First-principles data

Q: What does vdW-DF2 give for MgZn3Cd6S2Te8 in P1 (remark: doubtful: it includes the strain energy of another functional's geometry)?
A: The alloy formation enthalpy from the Imm2 parent compounds Mg<sub>2</sub>Cd<sub>3</sub>STe<sub>4</sub> and Zn<sub>2</sub>Cd<sub>3</sub>STe<sub>4</sub> is 0.586 meV atom⁻¹.